Q: What does r2SCAN+rVV10 give for a surface In atom (bonded to 3 As, and to F of the adsorbate; 0.4 Å below the adsorbate-free surface's top heavy atom) beside reacted NF3 (split into F2N (on As) and F (on Ga and In)) on clean In₀.₅Ga₀.₅As(110) (surface concentration Γ = 0.69 nm⁻²) (remark: the alloy is an ordered stand-in; other products may be lower)?
A: The min. In-As bond distance is 2.64 angstrom, the maximum bond distance r_max(In–As) is 2.68 angstrom and the In–F bond length to the adsorbate is 2.26 angstrom.